First-principles data

[RPBE//rev-vdW-DF2] reaction between surface-bound ScCl3 and Al that leaves ScCl2 and AlCl adsorbed on an Al3Sc(111) surface terminated by both aluminum and scandium (remark: this method puts whole depositions too far uphill): energy change of the surface reaction, each species adsorbed on its own = 0.44 eV
[optB88-vdW//r2SCAN+rVV10] bare Ru(0001) surface, reaction HfCl4 → HfCl3* + Cl* at a full inhibitor layer of 2,2,6,6-tetramethyl-3,5-heptanedione (enol) (bound by Hthd → C11H19O2* + ½ H2; 1.9 per nm²), 1.57 nm² surface unit cell (remark: not checked against measurements; other bonds change too; the inhibitors move aside, over an unknown barrier): ΔE, separated reactants → adsorbed products = -3.13 eV
[r2SCAN+rVV10//rev-vdW-DF2] the reaction MoOCl3* → MoOCl2* + Cl* on Mo(110) (remark: this method puts whole depositions too far uphill): energy change of the surface reaction, each species adsorbed on its own = -0.29 eV
[optB88-vdW//r2SCAN+rVV10] Si(100)-(2×1), with one H on each dimer atom, reaction Hf(NEtMe)4 → Hf(NEtMe)3* + NEtMe* (opening one of the surface's Si-Si bonds; Hf(NEtMe)4 = tetrakis(ethylmethylamido)hafnium), 1.18 nm² cell (remark: not checked against measurements): E(adsorbed products) − E(separated reactants), with the surface annealed = -0.57 eV
[r2SCAN+rVV10] amorphous SiO2 with 4.1 OH per nm², reaction C2F3O2* + H* → CF3COOH at a full inhibitor layer of CF3COOH (bound by CF3COOH + OH* → C2O2F3* + H2O; 3.4 per nm²), 1.45 nm² cell (remark: this method missed its lab check on layers' densities and losses; one patch of a glass that a learned potential made; the adsorbed product is no minimum; the slab has a lower form): heat of reaction at the DFT energy level (ΔE), to adsorbed products = 0.73 eV, by-product desorption energy = 0.74 eV
[r2SCAN+rVV10//rev-vdW-DF2] bond scission in CHCCCHC* giving CHCC* and CHC* on C49-TiSi2(021) terminated by Si atoms (lattice constants a < c < b) (remark: not checked against measurements; the surface itself rearranges): energy change of the surface reaction, each species adsorbed on its own = 0.20 eV
[optB88-vdW//rev-vdW-DF2] elementary step HCl(ads) + O(ads) → OH(ads) + Cl(ads) on Cu(111) (remark: not checked against measurements): energy change of the surface reaction, each species adsorbed on its own = -1.66 eV
[r2SCAN on r2SCAN+rVV10 geometries] amorphous phase of HfO2, reaction Hf-O + H2O → Hf-OH + H-O of one molecule with one Hf-O bond, single reaction site chosen for low E_TS and low E_product, 1.92 Å bond, first shell of attacked Hf: 7 O, of leaving O: 2 Hf, θ(Hf–O–Hf) = 113° (remark: the same calculation in r2SCAN+rVV10 missed its lab check on reaction energies; a learned potential made the glass; other bonds change too; the search is unsure in glasses with a metal; the attacked bond doesn't fully break): energy of the product minus that of the free molecule plus the empty glass = -1.12 eV
[optB88-vdW//rev-vdW-DF2] transformation of surface-bound Cp into surface-bound CHCHCHCHCH on Ni(111) (remark: not checked against measurements): energy change of the surface reaction, each species adsorbed on its own = 0.61 eV
[r2SCAN+rVV10] amorphous SiCN:H dielectric whose H atomic fraction is 39% (represented by Si36N22C28H54), reaction Si-C + NH3 → Si-NH2 + H-C of one molecule with one Si-C bond, a single typical 1.9 Å bond between the attacked Si (bound to 1 N, 3 C) and the leaving C (bound to 1 H, 3 Si, angles to the bond 104°, 110°, 121°) (remark: this method missed its lab check on reaction energies; the glass is a bond-switching model): energy of the product minus that of the free molecule plus the empty glass = 1.72 eV
[r2SCAN+rVV10//rev-vdW-DF2] the reaction RhCp(CO)2* → Rh(CO)2* + (Cp)* on Rh(111) (remark: this method puts whole depositions too far uphill; the slab's lower magnetic state isn't used): energy change of the surface reaction, each species adsorbed on its own = -1.05 eV
[optB88-vdW//rev-vdW-DF2] SiHCl2* → SiCl2* + H* on the Mo/Si-terminated (110) surface of tetragonal MoSi2 (remark: not checked against measurements): energy change of the surface reaction, each species adsorbed on its own = 0.24 eV